Q: What does r2SCAN meta-GGA give for a Zn atom (bonded to 5 O; 3.34 Å from the defect) at interstitial H (charge -1; as H on metal; nearest metals Zn at 1.6 Å, Zn at 1.7 Å, Ga at 2.3 Å, Zn at 2.8 Å and In at 3.1 Å) in non-crystalline In–Ga–Zn oxide with [In]:[Ga]:[Zn] = 1:3:6 (remark: not checked against measurements; a learned potential made the glass; usually not the lowest form at this charge; without the cell's charged background, about 0.2 eV higher per unit of positive charge; with the core hole its sign may differ)?
A: The initial-state Zn 1s binding-energy shift (relative to its element's mean in the defect-free film) is -0.08 eV and the initial-state Zn 1s binding-energy shift (relative to the same atom without the defect) is -0.18 eV.

Task: estimate the transition-state theory on r2SCAN+rVV10 result for the reaction OctPO3H2 → C8H18O3P* + H* (by O-H scission; OctPO3H2 = octylphosphonic acid) on amorphous Al$_2$O$_3$ with 7.2 OH/nm² (2.22 nm² slab cell, gas phase at 10 Pa) (remark: this method missed its lab check on sticking probabilities; one patch of a glass that a learned potential made; other bonds change too; the slab has a lower form).
Answer: log10 of the reverse rate constant in s⁻¹ (250 °C) 8.5

Q: What does r2SCAN meta-GGA give for an O atom (bonded to 2 In and 1 Ga; 2.72 Å from the defect) at an O vacancy holding one H (charge +1; as H on metal; the missing O was bonded to 4 In; nearest metals In at 2.1 Å, In at 2.2 Å, In at 2.3 Å, Ga at 3.3 Å and In at 3.6 Å) in non-crystalline In-Ga oxide of metal composition In:Ga = 1:2 (remark: such values missed their lab check; a learned potential made the glass)?
A: The quadrupole coupling C_Q of ¹⁷O is 6.02 MHz and the field-gradient asymmetry η is 0.03.

Task: estimate the transition-state theory on rev-vdW-DF2//r2SCAN+rVV10 result for the reaction SiH3Cl(g) → SiH2Cl* + H* (dissociative adsorption; SiH2Cl goes to the Ge atom and H to the Si atom) at the two atoms of one dimer (bare Si and bare Ge) on Si(001)-(2×1) with all other surface sites capped by H (2.36 nm² supercell) (remark: r2SCAN+rVV10 missed its lab check on barriers).
Answer: log10 of the rate of crossing the barrier in s⁻¹ (from the gas at 1 Torr, per free site, 400 °C) 2.4, log10 of the rate of crossing the barrier in s⁻¹ (from the gas at 1 Torr, per free site, 600 °C) 2.3, log10 of the rate of crossing the barrier in s⁻¹ (from the gas at 1 Torr, per free site, 800 °C) 2.2, log10 of the rate of crossing the barrier in s⁻¹ (from the gas at 1 Torr, per free site, 1000 °C) 2.3, log10 of the rate constant of crossing the barrier in s⁻¹ (from the adsorbed state, 400 °C) 10.5 and log10 of the rate constant of crossing the barrier in s⁻¹ (from the adsorbed state, 600 °C) 10.9

Task: estimate the r2SCAN molecular dynamics result for one impact of a neutral 50 eV Ar atom on initially bare Si(100), with buckled dimers (p(2×2)), after adding 13.5 F per nm² (incident at 75° from the normal, on a line that passes 1.42 Å from F 0.9 Å above the top and 1.69 Å from F 0.3 Å above the top, slab at 0 K) (remark: not checked against measurements; one trajectory, not a mean).
Answer: kinetic energy of the reflected Ar 45.16 eV, share of its energy that the reflected Ar keeps 90.3 %, exit angle of the reflected Ar (from the normal) 82 degrees and scattering angle of the reflected Ar (from its incident direction) 23 degrees

Q: What does ωB97M(2) with measured sublimation enthalpies give for the reaction MoF5(g) + 5/4 CH3OH(g) → Mo(s) + 5/4 CO(g) + 5 HF(g) (remark: the same calculation in ωB97M-V missed its lab check)?
A: The reaction enthalpy at 298 K is 0.79 eV.

Task: estimate the r2SCAN+rVV10 result for NH$_3$ on the bare (110) surface of rutile TiO$_2$ (non-dissociative adsorption, θ = 0.87 nm⁻²).
Answer: net Bader charge on the adsorbate 0.12 e and vacuum level shift on adsorption -0.76 eV

Q: What does harmonic transition-state theory on RPBE//rev-vdW-DF2 give for the reaction O2* → 2 O* on Si-terminated MnP-type RhSi(011) (axes b < a < c) (remark: it probably has a faster way to split)?
A: The log10 of the forward rate constant in s⁻¹ (200 °C) is 13.0, the log10 of the forward rate constant in s⁻¹ (300 °C) is 13.1, the log10 of the forward rate constant in s⁻¹ (400 °C) is 13.1, the log10 of the backward rate constant in s⁻¹ (300 °C, per site at unit coverages) is -6.2 and the log10 of the reaction probability per collision from the gas (300 °C) is 0.0.

Q: What does ωB97M-V//ωB97X-D3(BJ) give for the homogeneous gas reaction in which ZrCl$_4$ and SiH(CH$_3$)$_3$ swap ligands to yield ZrHCl$_3$ and SiCl(CH$_3$)$_3$ (remark: not checked against measurements)?
A: The activation enthalpy at 298 K (from separated reactants, singlet path) is 89.1 kJ/mol.

Task: estimate the r2SCAN+rVV10 result for the reaction O-Mo(NtBu)2(NMe2)* → O-Mo(NtBu)(NMe2)(NH)* + Me2C=CH2 (alkene elimination; following O-H* + Mo(NtBu)2(NMe2)2 → O-Mo(NtBu)2(NMe2)* + HNMe2; the grafted Mo is bonded to one O of the surface) on low-cristobalite SiO$_2$(101) with 4.9 single silanol groups per square nanometre (1.63 nm² supercell).
Answer: zero-point correction to the activation barrier (from an intermediate) -0.24 eV and zero-point correction to the reaction energy (to the separated products) -0.14 eV

Q: What does r2SCAN+rVV10 give for the reaction PhNMe2 → C8H10N* + H* (by C-H scission, with the H going to the surface's N; PhNMe2 = N,N-dimethylaniline) on clean TiN(100) (surface cell area 1.16 nm²)?
A: The length of the new H-N bond in the product is 1.03 Å.

Task: estimate the r2SCAN+rVV10 result for a neutral B atom on Al's site in clean (2×2)-reconstructed AlN(0001) with aluminum adatoms (1.00 nm² supercell) (remark: this method missed its lab check).
Answer: segregation energy from the fifth atomic layer to an adatom's place (negative if favourable) -1.73 eV, segregation energy from the fifth atomic layer to the top atomic layer (a site that bears an adatom) (negative if favourable) -0.56 eV, segregation energy from the fifth atomic layer to the top atomic layer (a threefold site) (negative if favourable) -0.84 eV and segregation energy from the fifth atomic layer to the third atomic layer (negative if favourable) -0.13 eV